With HSE06 ΔSCF on HSE06+D3(BJ) geometries, we obtain for an O atom (bonded to 3 Hf at 2.00 to 2.30 Å; 3.5 Å from the defect's centre; 6.7 Å into the amorphous HfO2 from the interface) at an O vacancy (charge +2; 6.1 Å into the amorphous HfO2 from the interface) in a stack of HfO2 (amorphous) on MoS2 (monolayer) (remark: atoms' shifts narrowly missed their lab check; one small model of the interface; includes a wider rearrangement of the stack) an O 1s core-level shift (CLS) referenced to the same atom in the defect-free cell of 0.95 eV.